DFT results

HgGaAlSe4 (I-4) | r2SCAN+rVV10 | effective mass of conduction electrons within the a–b plane 0.14 m₀ | electron m* (∥ c) 0.28 m₀
KEuMo2O8 (P-1) | r2SCAN | a-axis electron effective mass 18 m₀
SrCaCdAsP (Cmc2_1) | r2SCAN+rVV10 | a-axis electron effective mass 0.18 m₀ | electron m* (∥ c) 0.81 m₀ | electron effective mass along b 1.1 m₀
Cs2ZnH4 (Pnma) | r2SCAN | electron effective mass along b 0.59 m₀ | a-axis electron effective mass 0.60 m₀ | electron m* (∥ c) 0.97 m₀
LiPbMoF6 (P-31c) | r2SCAN+U | effective mass of conduction electrons within the a–b plane 1.1 m₀ | electron m* (∥ c) 0.98 m₀
In2CrCl2F2 (P-1) | r2SCAN+U+rVV10 | electron mass 22° off the a-axis 0.41 m₀ | me* (8° from [101]) 1.4 m₀ | electron effective mass m* along a direction tilted 9° from the reciprocal axis b* 4.0 m₀
NdMnO4 (I41/amd) | r2SCAN+U | effective mass of conduction electrons within the a–b plane 10 m₀ | electron m* (∥ c) 4.4 m₀
NaCeS2 (R-3m) | r2SCAN | effective mass of conduction electrons within the a–b plane 6.4 m₀ | electron m* (∥ c) 5.6 m₀
AgV2O6 (P-1) | r2SCAN | me* (5° from [01−1]) 0.92 m₀ | electron effective mass at 26° from the b axis 4.0 m₀ | electron mass 15° off the a-axis 15 m₀
CoTiTaO6 (P4_2nm) | r2SCAN+U | effective mass of conduction electrons within the a–b plane 1.1 m₀ | electron m* (∥ c) 0.95 m₀
CaYF5 (C2/c) | r2SCAN | electron effective mass perpendicular to the bc plane 1.4 m₀ | electron effective mass along b 2.5 m₀ | electron m* (∥ c) 3.9 m₀
MnVO(PO4) (P-1) | r2SCAN+U | electron effective mass at 18° from c* 8.4 m₀ | me* (19° from [110]) 9.2 m₀